DFT results

third intermediate in the aqueous oxidation of the Si-Sn bond of SiF3-SnH3 (a cluster model of SiGeSn) by HO2⁻, 3 further explicit waters, etchant at 1 mol/L, multistep oxidation; at this point: with the bond broken and a new group on the center; B3LYP-D4/C-PCM; silicon–tin separation along the bond to the leaving group: 4.765 angstrom
isolated neutral Co–Ba atom pair, collision: head-on, energy: CM frame, electronic state: lowest found; scalar-relativistic LDA (remark: not checked against measurements); distance of closest approach at 1 eV: 1.642 angstrom; distance of closest approach at 3 eV: 1.585 angstrom; distance of closest approach at 10 eV: 1.462 angstrom; distance of closest approach at 30 eV: 1.290 angstrom; distance of closest approach at 100 eV: 1.063 angstrom; distance of closest approach at 300 eV: 0.855 angstrom